Calculated properties

r2SCAN+rVV10 predicts that Ba5AlAt5 (C2/m) has a DOS at the Fermi level of 0.18 per eV per atom.

r2SCAN predicts that KY2Ti2O5S2 (P4/mmm) has a shear modulus of 30.4 GPa, a Young's modulus of 80.9 GPa, a Poisson ratio (ν) of 0.33, a D_calc of 3.72 g cm⁻³, a bulk modulus (K) of 78.2 GPa and an A^U of 6.0.